Calculated properties

We ran r2SCAN+U on MnTcO4F [C2/m] and found that its electron band mass is 13.00 m0.

We ran r2SCAN on CoNiSn<sub>6</sub> [C2/m] and found that its ω<sub>p</sub> is 3.71 eV, its square root of the mean-square Fermi velocity is 5.88 ×10⁵ m/s, its ρ<sub>0</sub> × λ is 22.3 ×10⁻¹⁶ Ω m², its lowest plasma frequency ω<sub>p</sub> is 3.59 eV, its ħω_p (max) is 3.86 eV and its resistivity × MFP along the best axis is 19.7 ×10⁻¹⁶ Ω m².

When V<sub>4</sub>AsPN<sub>2</sub> [P-6m2] is calculated with r2SCAN, the largest sphere-integrated spin magnetic moment is 1.07 Bohr magnetons and the energy change from the most favourable altermagnetic order to the most favourable competing order is -24 meV per magnetic atom.

When CsRbHfBr6 [P-31c] is calculated with r2SCAN+rVV10, the formation energy per atom is -1.79 eV/atom.